monoclinic IGZO (P2/m), N at the O position, Ga and Zn ordered in rows, charge 0, spin 1/2, on the O site with 2 Ga and 2 Zn at a mean 2.03 Å, about Cs symmetry, nucleus: Ga with 4 O at 1.87 to 2.20 Å and 1 N at 1.92 Å, 1.92 Å from the atom with the most spin, mean of 2 alike; r2SCAN on HSE06 geometries (remark: the sign means little, as η is near 1); nuclear quadrupole coupling constant (NQCC) of gallium-69: 19.1 MHz
aqueous cleavage of the Si-O bond of Si(CH3)2(CH2OC(O)(C(CH3)(=CH2)))-OCH3 by OH⁻, 3 further explicit waters, etchant at 1 mol/L, associative path; ωB97M-V/SMD//B3LYP-D4 (remark: this method missed its lab check); gas-phase electronic component of the free-energy barrier at 25 °C: -62.6 kJ/mol; continuum solvation correction ΔΔG_solv to the free-energy barrier at 25 °C: 45.9 kJ/mol; ΔZPVE term in ΔG‡ (25 °C): 9.8 kJ/mol; thermal enthalpy contribution to ΔG‡ at 25 °C: -2.3 kJ/mol; entropic contribution (−TΔS‡) to the Gibbs free energy of activation at 25 °C: 60.6 kJ/mol
a-HfO2 with an OH site density of 6.7 sites/nm², reaction O-H* + Ru(EtCp)2 → O-Ru(EtCp)* + EtCpH (Ru(EtCp)2 = bis(ethylcyclopentadienyl)ruthenium) at a full inhibitor layer of butanethiol (bound by BuSH + OH* → C4H9S* + H2O; 3.3 per nm²), less one molecule per cell,, 1.19 nm² cell, gas at 10 Pa; transition-state theory on optB88-vdW//r2SCAN+rVV10 (remark: not checked against measurements; a lower path may exist; one patch of a glass that a learned potential made; with estimated vibrations); Arrhenius activation energy at 250 °C, relative to the adsorbed state: 2.11 eV; common logarithm of the forward reaction rate coefficient (per second, from the adsorbed state) at 250 °C: -7.8; lg(k_rev/s⁻¹), T = 250 °C: 4.6; log10(r_fwd / s⁻¹) per site at 250 °C, reverse reaction neglected: -10.2
F + Ar system (two neutral atoms in free space), lowest electronic state found, relative to the separate atoms; scalar-relativistic Hartree-Fock (remark: not checked against measurements); E_int at R = 2.4 Å: 0.251 eV
free-standing (001) slab of monoclinic (P21/c) ZrO2 with 6 cation layers, at -3% biaxial strain, bare; one-shot HSE06 on r2SCAN+rVV10 orbitals and geometries (remark: not checked against measurements; the k-mesh can miss a band edge); IP (average of both sides): 8.43 eV; E_vac − E_CBM averaged over both faces: 3.10 eV; theoretical Eg (counting any surface states): 5.32 eV
β-phase Si3N4(0001) with surface group densities of 6.0 nm⁻² (NH2) and 6.0 nm⁻² (NH), reaction N-SiHCl2* + NH3 → N-SiHCl(NH2)* + HCl (co-reactant's ligand exchange; following N-H* + SiHCl3 → N-SiHCl2* + HCl; the grafted Si is bonded to one NH of the surface), 1.50 nm² cell; transition-state theory on ωB97M-V//r2SCAN+rVV10 with a CCSD(T) cluster correction (remark: r2SCAN+rVV10 missed its lab check on barriers; the products lie above the transition state); log₁₀ of the first-order rate constant for reaction from the adsorbed state, in s⁻¹, at 300 °C: 10.9
gas-phase reaction Zn(C2H5)F → Zn(C2H5) + F; ωB97M-V//PBE0-D3(BJ) (remark: not checked against measurements); enthalpy of reaction at 298 K: 532.9 kJ/mol
interstitial H in a Ti3AlC(001)/a-HfO2/Ti3AlC(001) stack, 4.0 Å inside the electrode from interface 1, 7.2×10¹³ per cm²; PBEsol (remark: one site in one model; not checked against measurements); E_f at the electrode's EF (H2 molecule reference): -0.26 eV
aqueous oxidation of the Si-Si bond of SiH2-SiH2 in the ring SiH2(SiH2)3 (a cluster model of amorphous silicon) by HO2⁻, 3 further explicit waters, etchant at 1 mol/L, an alternative to the lowest path found, multistep oxidation; r2SCAN-D4/SMD//B3LYP-D4 (remark: this method missed its lab check); Gibbs free energy barrier at 25 °C (largest rise from the reactants or any preceding minimum): 23.1 kJ/mol
low quartz (silica), Mg at the Si position adjacent to B at the Si position, charge 0, spin 1/2, about C1 symmetry, nucleus: O with 1 O at 1.33 Å and 1 Mg at 2.12 Å, part of the defect and with the most spin; HSE06; local p-channel spin population (PAW-sphere projection): 0.540 electrons
beta-gallium oxide (C2/m), Ga vacancy adjacent to Ge at the Ga position, charge -2, on the Ga site with 4 O at 1.84 to 1.87 Å, atom: Ge with 6 O at 1.85 to 1.94 Å, part of the defect; r2SCAN ΔSCF (remark: such values missed their lab check); Ge 2p binding energy minus that of germanium substituting for gallium in charge state +1: -1.85 eV; Ge 2p BE shift due to initial-state effects, relative to the Ge-on-Ga defect at q = +1: -1.85 eV; final-state relaxation contribution to the Ge 2p BE shift (reference: Ge on the Ga sublattice at charge +1): 0.00 eV
the gas-phase ligand exchange WCl6 + AlH(CH3)2 → WHCl5 + Al(CH3)2Cl; r2SCAN-D4//ωB97X-D3(BJ) (remark: not checked against measurements); ΔH_rxn at 298 K: -73.1 kJ/mol